Computed values

compound & space group & case & theory & remark & magnetic moment [μB/atom] \\
\hline
VRu$_{2}$IrO$_{8}$ & No. 6 & - & revPBE & - & 0.04 \\
V$_{2}$AlB$_{2}$ & No. 65 & - & DFT (LDA) & - & 0.00 \\
beta-MnO$_{2}$(001) & No. 136 & 7.1 Å thick film & DFT-PBEsol & not the ground state & 0.83 \\
Fe$_{2}$CoNi$_{2}$(110) & No. 139 & 7.0 Å thick film & DFT-PBE & - & 1.67 \\
half-Heusler NiMnSb(110) & No. 216 & 10.4 Å thick film & DFT-PBEsol & - & 1.33 \\
CuO & - & (101) thin film, ~8 Å thick, outermost O replaced by Se & PBE+U & doubtful: the cells may be in different spin or electronic states, so their differences needn't come from the stated change & 0.00 \\
AlCu$_{3}$ & - & (111) thin film, ~8 Å thick, outermost Al replaced by Fe & DFT-PBE & - & 0.40 \\
Na2MnCl4 & Pbam & - & DFT-PBE & - & 0.71 \\